WVSe2Te2 [P3m1] / DFT-PBEsol (remark: doubtful: it includes the strain energy of another functional's geometry) / ΔE_f: -0.39 eV atom⁻¹
tetragonal Ni5Zn4Ga [P4/m, #83], -2.4% [001] uniaxial strain / DFT (LDA) / calculated E_gap: 0.00 eV
trigonal Zn6S3SeTe2 [P3m1, #156], under biaxial strain of -1.6% in the (0001) plane / Stillinger-Weber (force field) / V/N: 23.0 Å³ per atom
rhombohedral ordered In0.4Ga0.4Al0.2As [R3m, #160], under biaxial strain of +2% in the (0001) plane / DFT-PBE (remark: doubtful: the gap is so narrow that the bands may be crossed or inverted) / calculated lowest direct band-gap energy E_dir: 0.021 eV
trigonal Cd2ZnCl6 [P-3m1, #164] / GLLB-SC (remark: doubtful) / orientationally averaged effective hole mass (harmonic average): 1.756 m0
Nb3Si3C5 [Cm] / PET-OMat-S (machine-learned potential) / isotropic shear modulus μ (Hill approximation): 126.7 GPa / modulus of elasticity (Hill average): 316.4 GPa
tetragonal ordered Sc0.5In0.5N [P4/mmm, #123], +3.6% [110] uniaxial strain / DFT-r2SCAN / V/N: 12.2 Å³ per atom
rhombohedral Hg2PBr [R3m, #160] / DFT-PBEsol / density: 7.269 g/cc / nearest-neighbor distance averaged over all atoms: 2.556 Å / cell parameter a: 4.300 Å / unit-cell parameter c: 21.92 Å / mean distance d_avg of the 4 nearest atoms from the Br site: 2.969 Å